First-principles data

compound, space group, case, functional, remark, result
SrCa3Ge4, Cm, -2% uniaxial strain along [100], GGA-PBEsol, -, density of electronic states g(E) within roughly 0.2 eV on either side of the Fermi level 0.431 states/eV per atom; strain energy E_s 2.586 meV/atom; applied uniaxial stress (σ > 0 for tension) -1.683 GPa
Ti2PdNi3Al2, P-4m2, +3% shear strain between [001] and [100], GGA-PBEsol, -, density of electronic states g(E) within roughly 0.2 eV on either side of the Fermi level 0.798 states/eV per atom; strain energy E_s 2.612 meV/atom; τ 2.396 GPa
B19 MoPt, -, -2.4% (010) biaxial strain, GGA-PBEsol, -, density of electronic states g(E) within roughly 0.2 eV on either side of the Fermi level 0.771 states/eV per atom; average Fermi velocity 3.485 10⁵ m/s; strain energy E_s 34.43 meV/atom; avg. in-plane stress (+ = tension) -15.25 GPa
intermetallic Mg2PtPd, Cmmm, -, GGA-PBEsol, -, density of electronic states g(E) within roughly 0.2 eV on either side of the Fermi level 0.218 states/eV per atom; average Fermi velocity 10.42 10⁵ m/s; isotropic shear modulus μ (Hill approximation) 53.42 GPa; Hill Young's modulus E_H 139.8 GPa; unscreened plasma energy averaged over polarisation directions 6.714 eV; direction-averaged ρλ 12.48 10⁻¹⁶ Ω m²
intermetallic CuAuIn4, P4/mmm, -, HSEsol, -, density of electronic states g(E) within roughly 0.2 eV on either side of the Fermi level 0.280 states/eV per atom
CdNiOS, P4/nmm, -, LDA, -, density of electronic states g(E) within roughly 0.2 eV on either side of the Fermi level 0.502 states/eV per atom
intermetallic Sc3RhAl3Sn2, P-62m, -, r²SCAN, -, density of electronic states g(E) within roughly 0.2 eV on either side of the Fermi level 0.316 states/eV per atom
intermetallic Y2PtCu, P4/mmm, -, N12, -, density of electronic states g(E) within roughly 0.2 eV on either side of the Fermi level 0.658 states/eV per atom; average Fermi velocity 5.677 10⁵ m/s
GaAlAsN, Pmc21, -, GGA-PBEsol, -, density of electronic states g(E) within roughly 0.2 eV on either side of the Fermi level 0.022 states/eV per atom; isotropic shear modulus μ (Hill approximation) 58.94 GPa; Hill Young's modulus E_H 150.7 GPa; ν_H 0.279; Vickers hardness H_V from an empirical formula 8.900 GPa; polycrystalline longitudinal elastic wave velocity v_l 6.294 km/s
strontium yttrium sulfide Sr2YS3, P-3m1, -, HSEsol, -, density of electronic states g(E) within roughly 0.2 eV on either side of the Fermi level 0.222 states/eV per atom
indium germanide In3Ge, I4/mmm, constrained to the In3Sn lattice, GGA-PBEsol, doubtful, density of electronic states g(E) within roughly 0.2 eV on either side of the Fermi level 0.476 states/eV per atom
intermetallic ScAu5, P-62m, -, optB88-vdW, "doubtful: the average over energy may be far from the value at the Fermi level itself, and can even change the other way", density of electronic states g(E) within roughly 0.2 eV on either side of the Fermi level 0.518 states/eV per atom
rhodium gallium germanide Rh2GaGe, Fm-3m, constrained to the Co2GaGe lattice, HSE, -, density of electronic states g(E) within roughly 0.2 eV on either side of the Fermi level 0.672 states/eV per atom; average Fermi velocity 3.319 10⁵ m/s
intermetallic Ir2CoNi, C2/m, +1.5% [100] uniaxial strain, N12, -, density of electronic states g(E) within roughly 0.2 eV on either side of the Fermi level 1.489 states/eV per atom; average Fermi velocity 3.023 10⁵ m/s; spin polarization near the Fermi level -10.48 %; max. atomic spin moment m_s 1.374 μB; strain energy E_s 3.282 meV/atom; applied uniaxial stress (σ > 0 for tension) 5.769 GPa
intermetallic CuPd2, I4/mmm, -, BEEF-vdW, -, density of electronic states g(E) within roughly 0.2 eV on either side of the Fermi level 1.265 states/eV per atom; average Fermi velocity 2.896 10⁵ m/s
intermetallic Ca2Cu3, P-3m1, -, HISS, -, density of electronic states g(E) within roughly 0.2 eV on either side of the Fermi level 0.420 states/eV per atom